[SOGGA] CuAl2Se4 (101) (space group I-42m), t_film = 19.1 Å: γ_surf = 0.64 J/m^2